Calculated properties

Fe5NiGa2 (I4/mmm); CHGNet 0.3.0 (machine-learned potential) (remark: without LO-TO splitting); highest zone-center phonon frequency: 199 cm⁻¹
BiCaO<sub>3</sub> (R3, #146); GGA-PBEsol; hole mass (harmonic mean over directions): 2.093 m_e; shear modulus (Hill average): 43.18 GPa; Young's modulus (Hill average): 113.0 GPa; elastic constant C11: 175.2 GPa; elastic constant C12: 94.36 GPa
S1 Se1 Te2 Zn4 (Amm2); r2SCAN meta-GGA; volume: 24.7 Å³ per atom
AlWO<sub>4</sub> (C2/m, #12); HSE06 hybrid DFT; calculated band gap: 2.36 eV